Computed values

[PET-OMat-S (machine-learned potential)] VTaCu6Te8 (space group P-4m2, No. 115): G_VRH = 18.17 GPa, VRH Young's modulus = 45.29 GPa, single-crystal elastic constant C11 = 55.42 GPa, single-crystal elastic constant C12 = 17.27 GPa, single-crystal elastic constant C13 = 17.14 GPa, single-crystal elastic constant C33 = 53.86 GPa
[PET-OMAD-S+D3(BJ) (machine-learned potential)] Ba2GeI6 (space group R-3m, No. 166): G_VRH = 6.73 GPa, VRH Young's modulus = 17.70 GPa, single-crystal elastic constant C11 = 25.66 GPa, single-crystal elastic constant C12 = 10.76 GPa, single-crystal elastic constant C13 = 12.10 GPa, single-crystal elastic constant C33 = 22.98 GPa
[PET-OMat-S (machine-learned potential)] Sn4Fe (space group I4/mmm, No. 139): G_VRH = 34.58 GPa, VRH Young's modulus = 85.58 GPa, largest normal-mode wavenumber at the simulation cell's Brillouin-zone center = 199.1 cm⁻¹, ν_H = 0.237, longitudinal acoustic velocity (polycrystalline average) = 3.672 km s⁻¹, shear sound speed (polycrystalline) = 2.155 km s⁻¹
[MACE-MPA-0 (machine-learned potential)] GaAl4P3Se3 (space group Pmm2, No. 25): G_VRH = 31.24 GPa, VRH Young's modulus = 79.07 GPa, largest normal-mode wavenumber at the simulation cell's Brillouin-zone center = 426.3 cm⁻¹, E_mix (ref. Ga5P3Se3 and Al5P3Se3, both Pmm2) = -9.816 meV atom⁻¹, ν_H = 0.266, longitudinal acoustic velocity (polycrystalline average) = 5.411 km s⁻¹
[PET-OMAD-S (machine-learned potential)] KRb4H5 (space group R-3m, No. 166): G_VRH = 9.12 GPa, VRH Young's modulus = 22.47 GPa, single-crystal elastic constant C11 = 25.31 GPa, single-crystal elastic constant C12 = 6.98 GPa, single-crystal elastic constant C13 = 9.00 GPa, single-crystal elastic constant C33 = 24.91 GPa
[MACE-MPA-0 (machine-learned potential)] Zn2Hg2Se3Te (space group C2, No. 5): G_VRH = 16.91 GPa, VRH Young's modulus = 44.95 GPa, ν_H = 0.329, longitudinal acoustic velocity (polycrystalline average) = 3.187 km s⁻¹, shear sound speed (polycrystalline) = 1.610 km s⁻¹, θ_D from elastic constants = 175.9 K
[MACE-MPA-0 (machine-learned potential)] In3ScY2Se6 (space group C2/m, No. 12): G_VRH = 22.06 GPa, VRH Young's modulus = 54.05 GPa, largest normal-mode wavenumber at the simulation cell's Brillouin-zone center = 223.2 cm⁻¹, E_mix (ref. ScInSe2 and YInSe2, both R-3m) = 6.106 meV atom⁻¹, ν_H = 0.225, longitudinal acoustic velocity (polycrystalline average) = 3.485 km s⁻¹
[PBEsol] CuNi2Mg3 (space group Cmmm, No. 65): G_VRH = 29.21 GPa, VRH Young's modulus = 79.11 GPa, ν_H = 0.354, longitudinal acoustic velocity (polycrystalline average) = 5.090 km s⁻¹, shear sound speed (polycrystalline) = 2.420 km s⁻¹, θ_D from elastic constants = 335.6 K
[MACE-MPA-0 (machine-learned potential)] SnAl4O8 (space group C2/m, No. 12): G_VRH = 83.29 GPa, VRH Young's modulus = 213.1 GPa, ν_H = 0.279, longitudinal acoustic velocity (polycrystalline average) = 8.088 km s⁻¹, shear sound speed (polycrystalline) = 4.477 km s⁻¹, θ_D from elastic constants = 669.7 K
[PET-MAD-S 1.6 (machine-learned potential)] AlMg2NaS4 (space group I-42m, No. 121): G_VRH = 18.42 GPa, VRH Young's modulus = 49.38 GPa, single-crystal elastic constant C11 = 79.29 GPa, single-crystal elastic constant C12 = 40.67 GPa, single-crystal elastic constant C13 = 45.80 GPa, single-crystal elastic constant C33 = 52.23 GPa
[PET-OMat-S (machine-learned potential)] TlAgSSe (space group I212121, No. 24): G_VRH = 13.09 GPa, VRH Young's modulus = 35.65 GPa, ν_H = 0.362, longitudinal acoustic velocity (polycrystalline average) = 3.118 km s⁻¹, shear sound speed (polycrystalline) = 1.451 km s⁻¹, θ_D from elastic constants = 159.7 K
[SevenNet-0 (machine-learned potential)] MoNbTa (space group Imma, No. 74): G_VRH = 36.38 GPa, VRH Young's modulus = 102.8 GPa, ν_H = 0.414, longitudinal acoustic velocity (polycrystalline average) = 4.690 km s⁻¹, shear sound speed (polycrystalline) = 1.800 km s⁻¹, θ_D from elastic constants = 230.9 K
[PBEsol] Ta2SrO6 (space group P-31m, No. 162): G_VRH = 45.50 GPa, VRH Young's modulus = 118.9 GPa, single-crystal elastic constant C11 = 243.3 GPa, single-crystal elastic constant C12 = 126.8 GPa, single-crystal elastic constant C13 = 55.46 GPa
[PET-OMat-S (machine-learned potential)] InAlGa4N2As4 (space group P1, No. 1): G_VRH = 43.12 GPa, VRH Young's modulus = 108.1 GPa, largest normal-mode wavenumber at the simulation cell's Brillouin-zone center = 631.8 cm⁻¹, E_mix (ref. Ga2AlNAs2 and Ga2InNAs2, both Cm) = 5.747 meV atom⁻¹, ν_H = 0.254, longitudinal acoustic velocity (polycrystalline average) = 4.992 km s⁻¹
[PBEsol] Sr2SiN2F2 (space group P-3m1, No. 164): G_VRH = 12.75 GPa, VRH Young's modulus = 35.86 GPa, single-crystal elastic constant C11 = 89.29 GPa, single-crystal elastic constant C12 = 39.08 GPa, single-crystal elastic constant C13 = 48.48 GPa
[SevenNet-l3i5 (machine-learned potential)] Y2InN (space group R-3m): G_VRH = 35.29 GPa, VRH Young's modulus = 93.69 GPa, single-crystal elastic constant C11 = 126.1 GPa, single-crystal elastic constant C12 = 61.51 GPa, single-crystal elastic constant C13 = 70.37 GPa, single-crystal elastic constant C33 = 167.1 GPa
[SevenNet-l3i5 (machine-learned potential)] AlZrSc (space group P4/nmm, No. 129): G_VRH = 18.99 GPa, VRH Young's modulus = 52.55 GPa, single-crystal elastic constant C11 = 112.5 GPa, single-crystal elastic constant C12 = 58.70 GPa, single-crystal elastic constant C13 = 70.80 GPa, single-crystal elastic constant C33 = 72.62 GPa
[PET-OMat-S (machine-learned potential)] HgIn2Te2 (space group P21/m, No. 11): G_VRH = 7.00 GPa, VRH Young's modulus = 18.92 GPa, ν_H = 0.352, longitudinal acoustic velocity (polycrystalline average) = 2.107 km s⁻¹, shear sound speed (polycrystalline) = 1.008 km s⁻¹, θ_D from elastic constants = 105.1 K
[PET-OMat-S (machine-learned potential)] In2AuNi2 (space group P3m1, No. 156): G_VRH = 32.73 GPa, VRH Young's modulus = 88.95 GPa, single-crystal elastic constant C11 = 146.4 GPa, single-crystal elastic constant C12 = 97.09 GPa, single-crystal elastic constant C13 = 64.69 GPa, single-crystal elastic constant C33 = 200.0 GPa
[PET-MAD-S 1.6 (machine-learned potential)] Ba2SrAs2 (space group P-3m1): G_VRH = 15.51 GPa, VRH Young's modulus = 40.46 GPa, single-crystal elastic constant C11 = 59.62 GPa, single-crystal elastic constant C12 = 30.38 GPa, single-crystal elastic constant C13 = 23.70 GPa, single-crystal elastic constant C33 = 42.59 GPa
[PET-MAD-S 1.6 (machine-learned potential)] In2GeS (space group R-3m): G_VRH = 21.29 GPa, VRH Young's modulus = 57.12 GPa, single-crystal elastic constant C11 = 86.51 GPa, single-crystal elastic constant C12 = 52.04 GPa, single-crystal elastic constant C13 = 40.39 GPa, single-crystal elastic constant C33 = 102.5 GPa
[PET-OMat-S (machine-learned potential)] MgTiFe4 (space group F-43m): G_VRH = 79.26 GPa, VRH Young's modulus = 192.5 GPa, single-crystal elastic constant C11 = 201.1 GPa, single-crystal elastic constant C12 = 68.05 GPa, single-crystal elastic constant C44 = 89.10 GPa, ν_H = 0.214
[MACE-MPA-0 (machine-learned potential)] AgNiCo (space group I4mm, No. 107): G_VRH = 55.08 GPa, VRH Young's modulus = 145.4 GPa, ν_H = 0.320, longitudinal acoustic velocity (polycrystalline average) = 4.720 km s⁻¹, shear sound speed (polycrystalline) = 2.429 km s⁻¹, θ_D from elastic constants = 341.2 K
[MACE-MPA-0 (machine-learned potential)] Al5In2P4As3 (space group R3m, No. 160): G_VRH = 34.37 GPa, VRH Young's modulus = 90.21 GPa, single-crystal elastic constant C11 = 135.7 GPa, single-crystal elastic constant C12 = 57.25 GPa, single-crystal elastic constant C13 = 47.00 GPa, single-crystal elastic constant C33 = 146.6 GPa